Computed values

With PBEsol, we obtain for Sr2Mg2ZnHg3Si4 (P1) (Cm order with 39% unlike pairs) a length of lattice vector a of 4.378 angstrom, a cell parameter along the b axis of 7.588 angstrom, a unit-cell edge length c of 8.842 angstrom, a density ρ of 6.524 g cm⁻³ and a mean distance to the closest neighbouring atom of 2.692 angstrom.